NO overlayer on Rh(100), surface cell area 1.16 nm² by r2SCAN+rVV10//rev-vdW-DF2 => ΔE_ads per adsorbate (mean, 12.0 nm^-2, negative = exothermic) -2.57 eV, ΔE_ads per adsorbate (mean, 13.8 nm^-2, negative = exothermic) -2.45 eV